Calculated properties

Within HSE, Fe11Ni2Co2Pt intermetallic in P1, no. 1 (dopants on nearby sites) is found to have a density of states within about 0.4 eV of the Fermi energy of 0.309 states/eV per atom, a spin polarization ratio near the Fermi energy of -24.99 %, a net spin magnetic moment per cell of 38.02 μB and a largest on-site spin moment of 3.189 μB.